Calculated properties

A Cr dopant on a Si site ($\mathrm{Cr_{Si}}$) in β-Si$_3$N$_4$ (P6$_3$/m, #176) (net spin 1 μB at charge +1 and 2 μB at charge 0) was studied in DD-r2SCAN, where its (+1/0) thermodynamic transition level above the valence band edge equals 0.71 eV and its (+1/0) thermodynamic transition level below the conduction band edge equals 6.24 eV.
Within r2SCAN+rVV10, polar orthorhombic (Pca21) Hf$_{0.5}$Zr$_{0.5}$O$_2$ with Co on 9.38% of the cation sites and compensating vacancies on 4.69% of the O sites (stress-free, one quasi-random Zr15Hf14Co3O61 cell) (remark: not checked against measurements) is found to have a mean optical dielectric constant of 4.87.
gaseous NiI(NH2) (name: amidoiodonickel) was studied in r2SCAN-D4//ωB97X-D3(BJ) (remark: not checked against measurements; an electronic state is unsure), where its IP_vert equals 8.72 eV.
Within rev-vdW-DF2//r2SCAN+rVV10, AlCl3 on fluorinated monoclinic HfO2(-111) with 18.3 F/nm² (coverage 0.76 per nm², intact) (remark: not checked against measurements; counts from the monomer, though the vapour can be largely dimers; the surface is metastable, as it has a lower form; a bond of the surface opens) is found to have a binding energy to the surface (negative if bound) of -1.32 eV.
Within r2SCAN+rVV10, S-covered Ni(111) at a coverage of 14.4 S atoms/nm², starting from the clean surface (0.62 nm² cell) (remark: a rebuilt layer, which a real surface needn't reach) is found to have a back bonds broken per computational cell of 26.
Within detailed balance with unit sticking on r2SCAN+rVV10//rev-vdW-DF2, Ti(CH$_3$)Cl$_3$ on N/Ti-terminated TiN(100) (remark: the same calculation in rev-vdW-DF2 missed its lab check on binding energies) is found to have a base-10 logarithm of the desorption rate constant in s⁻¹ at 200 °C of -21.9, a base-10 logarithm of the desorption rate constant in s⁻¹ at 300 °C of -14.8 and a base-10 logarithm of the desorption rate constant in s⁻¹ at 400 °C of -9.9.
Within rev-vdW-DF2//r2SCAN+rVV10, the reaction Mo(MeCp)(CO)2(NO) → Mo(MeCp)(CO)(NO)* + CO (Mo(MeCp)(CO)2(NO) = dicarbonyl(methylcyclopentadienyl)(nitrosyl)molybdenum) at a full inhibitor layer of bis(dimethylamino)dimethylsilane (bound by SiMe2(NMe2)2 + H* → SiC4H12N* + C2H7N; 1.8 per nm²) on OH-terminated amorphous Al$_2$O$_3$ (7.2 OH nm⁻²) (1.11 nm² cell) (remark: not checked against measurements; one patch of a glass that a learned potential made; the slab has a lower form) is found to have an adsorbed-product state energy with respect to the isolated reactants of 1.01 eV and an overall energy change of reaction from isolated reactants to isolated products of 1.16 eV.
Within PBEsol ΔSCF on r2SCAN+rVV10 geometries, a Cl atom (bonded to 3 Cu of the surface) of reacted MoOCl4 (split into Cl3MoO (on Cu) and Cl (on Cu)) on bare Cu(111) (coverage 1.14 per nm²) (remark: not checked against measurements; other products may be lower) is found to have a Cl 2p3/2 binding energy plus the adsorbate-free surface's work function minus the 2p3/2 binding energy of Cl bonded to Mo in gaseous MoOCl$_4$ of -2.58 eV.
Within transition-state theory on HSE06-D3(BJ)//r2SCAN+rVV10, the reaction Ge2H6(g) + H* → GeH3* + GeH4(g) (exchange with a surface group; the molecule's Ge atom gives one of its own H atoms to the leaving group, and takes the surface's) at a surface Si atom on H-terminated Si(001)-(2×1) with one subsurface C atom directly below the reaction site (2.36 nm² cell) (remark: not checked against measurements) is found to have a base-10 logarithm of the rate constant (s⁻¹) at 800 °C, with the adsorbed state as the initial state of 6.2 and a base-10 logarithm of the rate constant (s⁻¹) at 1000 °C, with the adsorbed state as the initial state of 7.4.
Within r2SCAN+rVV10, AlMe3 adsorbed on amorphous SiO2 with 4.1 Si-CH3 per nm² (coverage 0.69 per nm², intact) (remark: not checked against measurements; one small patch, and a learned potential made the glass; at best metastable, as a reacted form is lower in r2SCAN+rVV10) is found to have an adsorption energy referenced to half a gas-phase Al2Me6 dimer of -0.25 eV.
Within HSE06 hybrid DFT, substitutional tungsten (W_Ga) with additional fluorine near the a-Al$_2$O$_3$/a-InGaZnO$_4$ heterointerface (0.5 Å into the amorphous InGaZnO4 from interface 1) (remark: one site in one model; includes a wider rearrangement of the stack; not checked against measurements) is found to have an energy released on binding a free F atom, with the defect in charge state +2 both before and after of 5.08 eV, a F binding energy with E$_F$ at the valence band edge of a-InGaZnO$_4$ (free-atom reference, positive = bound) of 1.36 eV, a binding energy of F relative to a free F atom (positive if bound), Fermi level at midgap of amorphous InGaZnO$_4$ of 2.67 eV and an E$_b$(F) at E$_F$ = E$_C$ of a-InGaZnO$_4$ (vs. free F atom, E$_b$ > 0 means bound) of 3.98 eV.
the reaction Ru(EtCp)(dmpd)* → Ru(dmpd)* + (EtCp)* on Ru(0001) precovered with 0.6 (EtCp) per nm² (1.59 nm² cell, dmpd: 2,4-dimethylpentadienyl) was studied in RPBE//rev-vdW-DF2 (remark: any barrier to entering the layer is left out; DFT didn't follow the whole path; the saddle is mainly another motion than the bond's breaking), where its apparent activation barrier, referenced to the gas-phase reactant equals 2.27 eV.
P at an interstitial site ($\mathrm{P_{i}}$) in tungstenite (WS$_2$) (P6$_3$/mmc, #194) was studied in DD-RSH-CAM (remark: a lower state may be missing; this method missed its lab check), where its upper limit of the stable charge-state range equals 0.00 e and its lowest charge state that is stable equals -1 e.
A Zn atom (bonded to 4 O at 1.90 to 2.01 Å) in a-InGaZnO (In:Ga:Zn = 1:3:6) (defect-free, quenched sample 2) was studied in r2SCAN with semicore states (remark: such values missed their lab check; a learned potential made the glass), where its ⁶⁷Zn quadrupolar coupling constant C_Q equals 18.1 MHz.
Within r2SCAN on r2SCAN+rVV10 geometries, reacted InCl3 (split into Cl2In (on Ir) and Cl (on Ir)) on bare Ir(111) (coverage 0.98 per nm²) (remark: other products may be lower) is found to have a Φ_(surface+adsorbate) of 5.86 eV.
Within HSE06 hybrid DFT, wurtzite ZnO alloyed with Ca at 25% of the cation sites (stress-free, one quasi-random Zn36Ca12O48 cell, single domain) (remark: the same calculation in r2SCAN+rVV10 missed its lab check) is found to have a piezoelectric charge coefficient (d33) of 26.7 pm/V, a piezoelectric charge coefficient (d31) of -11.1 pm/V, a piezoelectric charge coefficient (d15) of -9.9 pm/V and a clamped-film piezoelectric coefficient d33,f along c of 11.50 pm/V.
the gas-phase dissociation ZnCp → Zn + Cp was studied in ωB97M-V//ωB97X-D3(BJ) (remark: not checked against measurements), where its ΔE$_{diss}$(0 K) equals 0.65 eV.
Within DD-PBE0, N on O's site in amorphous In-Ga-Zn oxide (In:Ga:Zn = 2:3:1) (at an O site originally bonded to Ga at 1.86 Å, Zn at 2.05 Å, In at 2.10 Å, In at 2.30 Å, Fermi level at the conduction band minimum, against ½N2 and ½O2) (remark: a learned potential made the glass; not checked against measurements, and a related check on crystals missed; one site in one model) is found to have an E$_{form}$, charge state +1 of 5.76 eV and an E$_{form}$, charge state -1 of 3.33 eV.
Within HISS + transition-state theory with a kT/h prefactor, host-network oxygen near the interface of a-InGaZnO$_4$ covered by a-SiO$_2$ (1.6 Å into the amorphous SiO2 from interface 1, total charge +1, reaction: O-H → H on another O, sought towards the channel's middle) (remark: one path at one site in one model; not checked against measurements) is found to have a log10(k$_{rev}$/s⁻¹) with zero-point energy correction at 125 °C of 7.8 and a log10(k$_{rev}$/s⁻¹) with zero-point energy correction at 400 °C of 10.1.
An H atom (neighbours Zn at 1.75 Å (which has 4 O), In at 1.85 Å (4 O); nearest O at 2.37 and 2.67 Å) at interstitial H (charge -1; as H on metal; nearest metals Zn at 1.8 Å, In at 1.8 Å, In at 2.6 Å, In at 3.2 Å and Ga at 3.3 Å) in amorphous InGaZnO4 was studied in r2SCAN meta-GGA (remark: such values missed their lab check, which had only other elements; a learned potential made the glass; usually not the lowest form at this charge; includes a lasting rearrangement of the glass), where its NQCC C_Q for ²H equals 0.048 MHz and its η$_Q$ equals 0.66.
the oxidation of the Si-Si bond in the silicon cluster model Si(SiH$_3$)F$_2$-SiH$_3$ by H$_2$SO$_5$ in aqueous solution (3 further explicit waters, etchant at 1 mol/L, its parts already together, multistep oxidation) was studied in ωB97M-V/C-PCM//B3LYP-D4 (remark: this method missed its lab check), where its activation free energy at 25 °C (largest rise from the reactants or any earlier minimum) equals 95.3 kJ mol⁻¹ and its log10 of the Eyring rate constant per bond (s⁻¹) at 25 °C and 1 M preassociated etchant equals -3.9.
the gas-phase reaction TiCpH3 → TiCpH2 + H was studied in PBE0-D3(BJ) (remark: not checked against measurements), where its BDE at 298 K equals 224.2 kJ mol⁻¹ and its molar reaction entropy Δ_rS_m at 298 K and 1 bar equals 140 J/(mol K).
Within optB86b-vdW on r2SCAN geometries, dissolved Ti in W (Im-3m, #229) (remark: the same calculation in r2SCAN missed its lab check on differences between solutes) is found to have an equilibrium activation enthalpy of vacancy-assisted diffusion, with its most stable site as the zero of energy of 5.17 eV.
gaseous SbMe2(SMe) (name: (methanethiolato)dimethylantimony) was studied in CCSD(T)//ωB97X-D3(BJ) (remark: not checked against measurements), where its IP_vert equals 8.48 eV, its adiabatic ionisation energy equals 7.95 eV, its adiabatic electron affinity E$_{ea}$ equals 0.07 eV and its first VDE of the corresponding monoanion equals 0.75 eV.